DFT results

1. Mg(0001)/Ca$_4$Bi$_2$O(001) interface: r2SCAN+rVV10 minimum distance across the interface d$_{min}$ 3.07 angstrom, interface dipole (ID) 0.852 eV
2. Ti$_2$C(100)/BiOI(001) interface: r2SCAN+rVV10 minimum distance across the interface d$_{min}$ 2.95 angstrom, interface dipole (ID) -0.498 eV
3. Fe(111)/Rb$_2$SnCl$_6$(111) interface: r2SCAN+rVV10 minimum distance across the interface d$_{min}$ 2.39 angstrom, interface dipole (ID) 0.245 eV
4. Pt(100)/AlInAs$_2$(001) [zincblende (100)] interface: r2SCAN+rVV10 minimum distance across the interface d$_{min}$ 2.43 angstrom, interface dipole (ID) 1.80 eV
5. P6/mmm VB2(10-11) on P-3m1 CaCd2As2(0001): r2SCAN+rVV10 minimum distance across the interface d$_{min}$ 2.16 angstrom, interface dipole (ID) 1.12 eV
6. LaMg$_3$(111)/InSe(0001) (P$\bar{6}$m2) interface: r2SCAN+rVV10 minimum distance across the interface d$_{min}$ 2.45 angstrom
7. Cmcm HfSi2(010) on P2/c Lu2WO6(001), fit 3: r2SCAN+rVV10 minimum distance across the interface d$_{min}$ 1.69 angstrom, interface dipole (ID) 0.511 eV
8. Hf(0001)/Ba$_3$V$_2$O$_8$(0001) interface: r2SCAN+rVV10 minimum distance across the interface d$_{min}$ 2.15 angstrom, interface dipole (ID) 3.83 eV
9. Au(111)/RbErS$_2$(0001) interface, fit 2: r2SCAN+rVV10 minimum distance across the interface d$_{min}$ 3.44 angstrom, interface dipole (ID) 3.41 eV
10. P6/mmm YGa2(0001) on P63/mmc BN(0001): r2SCAN+rVV10 minimum distance across the interface d$_{min}$ 2.76 angstrom, interface dipole (ID) 1.27 eV
11. Sr$_3$SnO(110)/CsF(110) interface: r2SCAN+rVV10 minimum distance across the interface d$_{min}$ 2.36 angstrom, interface dipole (ID) 1.71 eV
12. monoclinic MoO$_2$(010)/Te$_4$O$_9$(0001) interface: r2SCAN+rVV10 minimum distance across the interface d$_{min}$ 2.79 angstrom, interface dipole (ID) 0.970 eV